Task: estimate the PBEsol result for triiron aluminide(100) (space group #139) (6.0-Å-thick slab).
Answer: work function 4.83 eV

Q: What does r²SCAN+rVV10 give for Ti₄WCo₃(110) (space group #123) (10.7-Å-thick slab)?
A: The surface energy is 2.51 J/m².

Task: estimate the PBEsol result for Ge substituting for Si (4-fold site) in Sr2MgPd4Si3 (space group P-4m2) (1 in 12).
Answer: density of states within about 0.4 eV of the Fermi level 0.520 states/eV per atom

Task: estimate the PBEsol result for a Cd dopant on a Si site (CdSi) in thortveitite-type yttrium pyrosilicate (1 out of 6).
Answer: net spin moment of the cell 2 μB and largest spin moment on one atom 0.482 μB

Q: What does r²SCAN give for a neutral missing Ge atom (VGe) (3-fold site) in Sr₂PdGe₂ (space group #12) (30 atoms per supercell)?
A: The density of states within about 0.4 eV of the Fermi level is 0.513 states/eV per atom.

Q: What does r²SCAN give for an In dopant on a Mg site (In_{Mg}) in MgVO₃ (space group #63) (1 out of 6)?
A: The substitution energy is 4.56 eV.

Task: estimate the GAM result for a neutral Ca-on-Hf antisite defect (CaHf) in CaHfCu₄Al₂ (space group #187) (32 atoms per supercell, pure elements as reference) (remark: doubtful: it includes the strain energy of another functional's geometry).
Answer: formation energy 1.86 eV

Q: What does r²SCAN+D3(BJ)-ATM give for a neutral missing Ta atom (VTa) (site 1 of 2) in ordered Ta₀.₃₇₅Nb₀.₆₂₅P (space group #38) (32 atoms per supercell, pure elements as reference)?
A: The formation energy is 4.70 eV.

Q: What does PBEsol give for a neutral missing Si atom (VSi) in Ge₁₁Si (space group #6) (supercell size: 48 atoms, chemical potential limit: Si-rich) (remark: doubtful)?
A: The formation energy is 2.27 eV.

Q: What does r²SCAN give for a neutral Ir vacancy in CrIr2Zn (space group P4/mmm) (32-atom cell)?
A: The density of states within about 0.4 eV of the Fermi level is 0.712 states/eV per atom.

Task: estimate the PBEsol result for ordered CaGa₂Sn₀.₇₅Ge₀.₂₅ (space group #139).
Answer: volume 21.1 Å³ per atom

Task: estimate the PBEsol result for Gd₄MnFe₃Si₄ (space group #121).
Answer: theoretical band gap 0.00 eV